Computed values

| compound | case | functional | remark | isotropic part of the ⁴⁷Ti hyperfine tensor [MHz] | A_dip(⁴⁷Ti) (A∥ = A_iso + 2A_dip) [MHz] |
|---|---|---|---|---|---|
| anatase (titanium dioxide) | nickel at the titanium position (Ni_Ti), charge +1, spin 1/2, about Cs symmetry, nucleus: Ti with 6 O at 1.87 to 2.39 Å, 2.39 Å from the atom with the most spin | r2SCAN on HSE06 geometries | hardly checked against measurements for such a metal; a lower, rearranged state exists; in a test radical the isotropic part was over 25% off the all-electron value | 1.71 | 0.07 |